Calculated properties

Q: What does HSE06 give for hexagonal NiSrO₃?
A: The formation energy from the elements is -1.7 eV per atom.

Q: What does HSE06+D3 give for SnGaCuS₄ [Imma]?
A: The formation energy from the elements is -0.6 eV per atom.

Q: What does r2SCAN give for Ni₂₄Ge₈N [Pm3̄m] (no spin)?
A: The formation energy from the elements is -0.2 eV per atom.

Task: estimate the r2SCAN result for Cu₃Ni₄ [I4/mmm].
Answer: formation energy from the elements 0.0 eV per atom

Q: What does r2SCAN give for Zn₃HgSe₄ [Pmn2₁]?
A: The formation energy from the elements is -0.7 eV per atom.

Q: What does PBEsol give for CoPSe [Pbca]?
A: The formation energy from the elements is -0.6 eV per atom.

Task: estimate the r2SCAN result for Pt₃NaSi₂ [Imma].
Answer: formation energy from the elements -0.7 eV per atom

As measured, CuInTe2 (I-42d) has a formation enthalpy of -107.1 kJ/mol.
Q: What does r2SCAN+rVV10 give for CuInTe2 [I-42d]?
A: The formation energy from the elements is -0.3 eV per atom.